1. MnO (R-3m), under +4.5% of biaxial strain in the (0001) plane: GGA-PBE lattice constant a 3.327 Å, lattice constant c 7.107 Å [experiment: unstrained MnO (NaCl type, rhombohedrally distorted, R-3m): a = 4.45 Å]
2. NiCoGeSi, (001) surface slab, with a thickness of about 9 Å, orientation given in the ordered crystal's own axes: GGA-PBEsol lattice constant a 4.498 Å, lattice constant b 4.513 Å, mean distance to the nearest neighbour 2.310 Å, height between the outermost atoms 7.929 Å
3. 4H-SiC (P63mc, hexagonal), Al atom occupying a Si lattice site (AlSi) (site 1 of 2), (0001)-oriented, in-plane biaxial strain of +1%, 1 of 16 sites doped: GGA-PBEsol lattice constant a 3.110 Å, lattice constant c 10.14 Å, mean distance from the doped site to its 4 nearest neighbours 1.986 Å, change in volume per atom 0.597 %
4. ZnN2H4Se (P21, monoclinic), Cu atom occupying a Zn lattice site (CuZn), 1 out of 4: GGA-PBEsol lattice constant a 3.744 Å, lattice constant b 6.396 Å, lattice constant c 7.321 Å, mean distance from the doped site to its nearest neighbour 2.046 Å, change in volume per atom -1.494 %
5. ordered HfS1.5Se0.5 (P3m1, trigonal), Sb atom occupying a S lattice site (SbS) (site 1 of 3), 1 out of 12: PBE+D3(BJ) lattice constant a 3.635 Å, lattice constant c 11.84 Å, mean distance from the doped site to its 3 nearest neighbours 2.923 Å, change in volume per atom 1.043 %
6. SnZrS2Te2, ultrathin sheet: GGA-PBEsol lattice constant a 3.763 Å, lattice constant b 6.812 Å, mean distance to the nearest neighbour 2.654 Å, height between the outermost atoms 3.300 Å, mean distance from Te to its 3 nearest neighbours 2.951 Å
7. Ta2O5 (Cmmm), N substituting for O (site 2 of 3), 5% N: GGA-PBE lattice constant a 3.890 Å, lattice constant b 13.15 Å, lattice constant c 3.894 Å, mean distance from the doped site to its 3 nearest neighbours 2.091 Å, change in volume per atom 0.565 %
8. ordered In0.6Ga0.4Sb (Cm, monoclinic), Zn atom occupying a Ga lattice site (ZnGa) (site 1 of 2), 1 out of 6: r2SCAN meta-GGA lattice constant a 14.96 Å, lattice constant b 4.489 Å, lattice constant c 11.06 Å, mean distance from the doped site to its 4 nearest neighbours 2.649 Å, change in volume per atom -0.357 %